amorphous InGaZnO4 of low density (4.75 g/cm³), O atom (bonded to 2 In, 1 Ga and 1 Zn at 1.85 to 2.26 Å), defect-free, quenched sample 8
functional: LAK on r2SCAN geometries
remark: such values missed their lab check; a learned potential made the glass
¹⁷O C_Q: 3.35 MHz

amorphous indium-zinc oxide (5:1 In:Zn), O atom (bonded to 3 In and 1 Zn at 2.08 to 2.20 Å), non-defective cell, melt-quench realization 2
functional: HSE06 on r2SCAN geometries
remark: such values missed their lab check; a learned potential made the glass
¹⁷O C_Q: 5.42 MHz

amorphous multicomponent oxide with In, Ga and Zn cations in a mole ratio of 1:1:4, O atom (bonded to 4 Zn; 2.72 Å from the defect) at interstitial H (charge +1; as a hydroxyl; nearest metals Zn at 2.3 Å, Zn at 2.4 Å, Zn at 2.5 Å, Zn at 2.6 Å and In at 2.7 Å)
functional: HSE06 on r2SCAN geometries
remark: such values missed their lab check; a learned potential made the glass
¹⁷O C_Q: 1.80 MHz

amorphous multicomponent oxide with In, Ga and Zn cations in a mole ratio of 4:2:3, O atom (bonded to 1 In and 2 Ga at 1.84 to 2.31 Å), non-defective cell, melt-quench realization 2
functional: r2SCAN meta-GGA
remark: such values missed their lab check; a learned potential made the glass
¹⁷O C_Q: 5.76 MHz
electric field gradient asymmetry parameter: 0.66

amorphous multicomponent oxide with In, Ga and Zn cations in a mole ratio of 5:1:3, O atom (bonded to 1 In, 1 Ga and 2 Zn; 2.67 Å from the defect) at interstitial H (charge -1; as a hydroxyl; nearest metals Ga at 2.4 Å, In at 2.4 Å, In at 2.7 Å, Ga at 2.9 Å and In at 2.9 Å)
functional: HSE06 on r2SCAN geometries
remark: such values missed their lab check; a learned potential made the glass; the structure isn't a minimum in HSE06; metals trap two of the electrons, and in HSE06 such forms are almost never as stable as charge +1; includes a lasting rearrangement of the glass
¹⁷O C_Q: 3.19 MHz

amorphous multicomponent oxide with In, Ga and Zn cations in a mole ratio of 2:1:1, O atom (neighbours Ga at 1.86 Å (which has 4 O), In at 2.18 Å (4 O), In at 2.19 Å (5 O), Zn at 2.22 Å (4 O); 2.68 Å from the defect) at an O vacancy holding one H (charge +1; as H on metal; the missing O was bonded to 2 Ga and 1 Zn; nearest metals Ga at 1.8 Å, Zn at 1.9 Å, Ga at 2.6 Å, Ga at 2.7 Å and Ga at 3.7 Å)
functional: LAK on r2SCAN geometries
remark: such values missed their lab check; a learned potential made the glass
¹⁷O C_Q: 3.32 MHz
electric field gradient asymmetry parameter: 0.73

amorphous multicomponent oxide with In, Ga and Zn cations in a mole ratio of 2:2:1, O atom (bonded to 2 In and 2 Zn at 1.92 to 2.30 Å), non-defective cell, melt-quench realization 8
functional: r2SCAN with semicore states
remark: such values missed their lab check; a learned potential made the glass
¹⁷O C_Q: 2.59 MHz

amorphous multicomponent oxide with In, Ga and Zn cations in a mole ratio of 3:1:2, O atom (bonded to 4 In at 2.13 to 2.39 Å), non-defective cell, melt-quench realization 1
functional: HSE06 on r2SCAN geometries
remark: such values missed their lab check; a learned potential made the glass
¹⁷O C_Q: -2.26 MHz

amorphous multicomponent oxide with In, Ga and Zn cations in a mole ratio of 10:1:1, O atom (bonded to 3 In and 1 Zn; 3.10 Å from the defect) at an O vacancy holding one H (charge -1; as H on metal; the missing O was bonded to 3 In; nearest metals Ga at 1.6 Å, In at 2.1 Å, In at 2.1 Å, In at 2.2 Å and In at 3.9 Å)
functional: LAK on r2SCAN geometries
remark: such values missed their lab check; a learned potential made the glass; it may ionize in a larger cell; metals trap two of the electrons, and in HSE06 such forms are almost never as stable as charge +1
¹⁷O C_Q: 2.15 MHz

amorphous multicomponent oxide with In, Ga and Zn cations in a mole ratio of 2:1:3, O atom (bonded to 3 In and 2 Zn at 2.09 to 2.44 Å), non-defective cell, melt-quench realization 1
functional: LAK on r2SCAN geometries
remark: such values missed their lab check; a learned potential made the glass; the sign means little, as η is near 1
¹⁷O C_Q: 0.78 MHz

amorphous In2O3 (a-In2O3), O atom (bonded to 4 In; 3.36 Å from the defect) at interstitial H (charge -1; as a hydroxyl; nearest metals In at 2.2 Å, In at 2.4 Å, In at 2.5 Å, In at 3.0 Å and In at 3.4 Å)
functional: HSE06 on r2SCAN geometries
remark: such values missed their lab check; a learned potential made the glass; it may ionize in a larger cell; metals trap two of the electrons, and in HSE06 such forms are almost never as stable as charge +1
¹⁷O C_Q: -2.53 MHz

amorphous In-Ga oxide (In:Ga = 1:2), O atom (bonded to 3 Ga; 2.57 Å from the defect) at an O vacancy (charge 0; the missing O was bonded to 4 Ga; nearest metals Ga at 1.8 Å, Ga at 2.1 Å, Ga at 2.3 Å, Ga at 2.3 Å and Ga at 3.2 Å)
functional: LAK on r2SCAN geometries
remark: such values missed their lab check; a learned potential made the glass
¹⁷O C_Q: 5.89 MHz

amorphous indium-zinc oxide (1:3 In:Zn), O atom (bonded to 4 Zn at 2.01 to 2.10 Å), non-defective cell, melt-quench realization 4
functional: LAK on r2SCAN geometries
remark: such values missed their lab check; a learned potential made the glass; the sign means little, as η is near 1
¹⁷O C_Q: 2.12 MHz

amorphous multicomponent oxide with In, Ga and Zn cations in a mole ratio of 3:2:1, O atom (bonded to 2 In and 1 Ga; 3.90 Å from the defect) at interstitial H (charge +1; as a hydroxyl; nearest metals Ga at 2.4 Å, In at 2.6 Å, Zn at 2.6 Å, Ga at 2.8 Å and In at 3.1 Å)
functional: HSE06 on r2SCAN geometries
remark: such values missed their lab check; a learned potential made the glass
¹⁷O C_Q: 5.01 MHz